First-principles data

We ran r2SCAN on the Pd₈Sn (110) surface [I4/mmm, #139] (17.6 Å thin film) and found that its mean distance to the nearest neighbour is 2.770 Å, its distance between the film's outermost nuclei is 15.74 Å and its shortest distance between two atoms is 2.744 Å.
When neutral Vac_Au (next to 8 Au, 2 Mg and 2 Zr) in MgZrAu₆ [C2/m, #12] (32 atoms/cell) is calculated with HSE06, the density of states within about 0.4 eV of the Fermi level is 0.309 states/eV per atom.
When a neutral Ag interstitial in Sr2Pd3AgBi4 [P-4m2] (30-atom cell, from the pure elements) is calculated with PET-MAD-S 1.6 (machine-learned potential), the formation energy is 1.0 eV.
When Co₂WSi₂ [I4/mmm, #139] is calculated with MACE-MPA-0 (machine-learned potential) (remark: without LO-TO splitting), the highest zone-center phonon is 537 cm-1.
We ran PBEsol on the (001) surface of Y4CoPd [C2/c] (7.6 Å film) and found that its surface energy is 1.1 J/m2.
When the Pd₃AuZn₄ (110) surface [P4/mmm, #123] (6.1 Å thin film) is calculated with PET-OMat-S (machine-learned potential), the surface energy is 1.1 J/m2.
When Al4InP3Sb2 [Imm2] is calculated with PBEsol, the volume is 25 Å³/atom.
When Li substituting for Mg (site 1 of 2) in Mg3Cd3Zn2S8 [P-4] (1 in 6) is calculated with SevenNet-l3i5 (machine-learned potential), the substitution energy is 1.1 eV.
When Sn_As (site 2 of 2) in In₂Al₃As₄Sb [I4̄m2, #119] (1 out of 12) is calculated with r²SCAN+D3(BJ) (remark: doubtful: it includes the strain energy of another functional's geometry), the substitution energy is 2.1 eV.
We ran HISS on the Ca₂Zn₃Ge (110) surface [Pmc2₁, #26] (7.6 Å thin film) and found that its work function is 4.3 eV.
We ran HSE06 on the (100) surface of KNaNbOF5 [P4/nmm] (6.0 Å film) and found that its calculated band gap is 6.7 eV.
When the Co₅CuAl₆ (010) surface [Cmmm, #65] (18.2 Å thin film) is calculated with LDA, the magnetic moment is 0.0 μB/atom.
We ran r2SCAN on the (100) surface of SrRuP [P4/nmm] (8.0 Å film) and found that its density of states within about 0.2 eV of the Fermi level is 0.750 states/eV per atom.
We ran PBEsol on Al₃InPSb₃ [Pm, #6] and found that its volume is 28 Å³/atom.
We ran sX-LDA on the (010) surface of MnSbS2Cl [Pnma] (7.5 Å film) (remark: not the ground state) and found that its magnetic moment is 1.0 μB/atom.
We ran r2SCAN on the (100) surface of Ruddlesden-Popper Ba2ZrO4 [I4/mmm] (4.2 Å film) and found that its electron affinity is 0.7 eV.
When the (010) surface plane of barium disilicide (BaSi₂) [C2/m, #12] (10.4 Å thin film) is calculated with PBEsol, the mean distance to the nearest neighbour is 2.665 Å, the distance between the film's outermost nuclei is 8.431 Å and the shortest distance between two atoms is 2.340 Å.
We ran HSE06 on a (112̄0) surface slab of Mn₂ZnC (~8 Å thick, indexed on the ordered crystal's axes, outermost Mn replaced by Fe) and found that its density of states within about 0.2 eV of the Fermi level is 0.258 states/eV per atom, its spin polarisation near the Fermi level is 0.25 % and its largest spin moment on one atom is 2.876 μB.
We ran PBEsol on Hg_Cd in wurtz-stannite Li₂CdGeO₄ (1 out of 4) and found that its onset of strong absorption (10 per μm) is 3.194 eV, its reflectance at 589 nm is 13.33 %, its refractive index at 589 nm is 2.150, its extinction coefficient at 589 nm is 0.011, its refractive index at 193 nm is 1.970 and its extinction coefficient at 193 nm is 0.497.
When the orthorhombic CV₂ (110) surface (3.5 Å thin film) is calculated with PBEsol, the surface energy is 3.1 J/m2.
We ran r²SCAN+rVV10 on the BaNiO₂ (100) surface [Cmcm, #63] (14.1 Å thin film) and found that its surface energy is 1.5 J/m2.
When SrTaNO₂ [I4cm, #108] is calculated with HSE06, the volume is 13 Å³/atom.
When Ga₃Al₃SbP₂As₃ [Cm, #8] is calculated with HSE06 (remark: doubtful: it includes the strain energy of another functional's geometry), the energy of mixing from GaAlPAs and GaAlSbAs in the R3m structure is 2.630 meV/atom.
We ran r2SCAN on Co_Bi in rhombohedral bismuth (1 out of 32) and found that its substitution energy is 2.6 eV.